{"formula": "bare Mo(110)", "case": "surface Mo atom (bonded to 10 Mo, and to 2 C of the adsorbate; 0.1 Å above the adsorbate-free surface's top heavy atom) beside intact adsorbed C2H4, coverage 0.89 per nm²", "xc": "r2SCAN on r2SCAN+rVV10 geometries", "remark": "at best metastable, as a reacted form is lower", "ground-state QTAIM charge of Mo [e]": 0.31, "Mo Bader charge (core-hole state, incl. hole charge) [e]": -0.14}
{"formula": "4H-SiC", "case": "point defect La_Si, polytype 4H, cubic (k) Si site, charge state -1, N_def = 1E20 cm^-3, direction-averaged, carrier scattering of phonons omitted", "xc": "HSE06 (partly with r2SCAN force constants) + T-matrix and Boltzmann transport", "remark": "the same calculation in r2SCAN missed its lab check on dopants that give free carriers; the defect's scattering is probably a little low; from a small supercell, whose images affect the defect strongly", "lattice contribution to the thermal conductivity at 200 K [W/mK]": 173, "lattice contribution to the thermal conductivity at 400 K [W/mK]": 109, "lattice contribution to the thermal conductivity at 600 K [W/mK]": 82.4}
{"formula": "reaction CoCl2* + Si* → CoCl* + SiCl* on Si-terminated CoSi2(111)", "xc": "RPBE//rev-vdW-DF2", "barrier height from the separately adsorbed reactants [eV]": 0.56}
{"formula": "CH3C(CH2)CH3(ads) on Ir(111)", "xc": "r2SCAN+rVV10//rev-vdW-DF2", "remark": "the same calculation in rev-vdW-DF2 missed its lab check", "chemisorption or physisorption energy (negative if bound) [eV]": -1.56, "E_f (vs. CH4(g), H2(g)) [eV]": 2.14}
{"formula": "the gas-phase reaction WOCl4(CO) → WOCl4 + CO", "xc": "PBE0-D3(BJ)", "W-L bond length in the reactant (L = leaving ligand, bound through C) [Å]": 2.568, "Wiberg-Mayer bond order to the leaving group (total)": 0.21, "reciprocal of the compliance constant of the bond that breaks [N/m]": 24, "q_Bader(LG), reactant (LG = leaving group) [e]": 0.02, "De to unrelaxed fragments [kJ mol⁻¹]": 41}
{"formula": "Si(100)-p(2×2) (clean, buckled dimers)", "case": "surface Si atom (bonded to 3 Si, and to Si of the adsorbate; 0.4 Å below the adsorbate-free surface's top heavy atom) beside reacted SiH2I2 (split into H2ISi (on Si) and I (on Si)), surface coverage 0.85 nm⁻²", "xc": "r2SCAN+rVV10", "remark": "other products may be lower", "shortest Si–Si bond length [Å]": 2.35, "longest Si–Si bond length [Å]": 2.41, "distance from Si to the bonded Si atom of the adsorbate [Å]": 2.34}
{"formula": "the reaction C2H5* → CH3* + CH2* on Al/Rh-terminated RhAl(110)", "xc": "harmonic transition-state theory on rev-vdW-DF2", "remark": "this method missed its lab check on barriers", "200 °C forward rate constant, log10(k/s⁻¹)": -1.1, "300 °C forward rate constant, log10(k/s⁻¹)": 1.2, "400 °C forward rate constant, log10(k/s⁻¹)": 2.9, "log10 of the site-normalized backward rate constant in s⁻¹ at unit coverages, 300 °C": 5.5}
{"formula": "gas-phase reaction AlMe2(CH2Ph) → AlMe2 + CH2Ph", "xc": "a collision-limit estimate on ωB97M-V//PBE0-D3(BJ)", "remark": "not checked against measurements", "maximum possible log10 k∞ at 200 °C, k∞ in s⁻¹": -14.7, "maximum possible log10 k∞ at 300 °C, k∞ in s⁻¹": -8.8, "maximum possible log10 k∞ at 400 °C, k∞ in s⁻¹": -4.6}